compound; symmetry; system; theory; remark; defect formation enthalpy with the Fermi energy at midgap [eV]
Cu2TiSe3; C2/m; Nb on Ti's site, in the growth that favours it most; r2SCAN with HSE06 band edges; further charges may be stable; 0.80
SnCdCuAgSe4; I-4, No. 82; magnesium substitutional on copper, in the growth that favours it most; r2SCAN+rVV10 with HSE06 band edges; -; 0.15
ordered Hg0.5Cd0.5Te0.5Se0.5; R3m, No. 160; vanadium substitutional on cadmium, in the growth that favours it most; r2SCAN+rVV10 with HSE06 band edges; further charges may be stable; 1.11
rubidium titanyl phosphate; Pna21, No. 33; barium substitutional on rubidium, site 4a at 0.12 0.78 0.25, in the growth that favours it most; r2SCAN with HSE06 band edges; further charges may be stable; -1.31
zinc silicate phase III; -; oxygen self-interstitial, in the growth that favours it most; r2SCAN with HSE06 band edges; -; 3.33
Hf3O3N2; Cm; interstitial H, in the growth that favours it most; r2SCAN with HSE06 band edges; further charges may be stable; 1.02
ordered Ge0.1875Si0.8125; P1, No. 1; aluminum substitutional on germanium, site 1a at 0.5 0.82 0.06, in the growth that favours it most; r2SCAN with HSE06 band edges; -; 0.57
olivine magnesium orthosilicate; -; magnesium self-interstitial, in the growth that favours it most; r2SCAN with HSE06 band edges; further charges may be stable; 1.25